{"formula": "rutile SnO2", "sg": "P42/mnm", "case": "H on O's site", "xc": "HSE06", "r_min(H–Sn), charge state q = +1 [Å]": 2.13, "off-centre displacement of the H atom at charge +1 [Å]": 0.02}